Calculated properties

DFT-r2SCAN gives a MnP-type NiSi(001) slab (8.4 Å thick layer) (remark: doubtful: it includes the strain energy of another functional's geometry) a surface energy γ of 1.99 J m-2.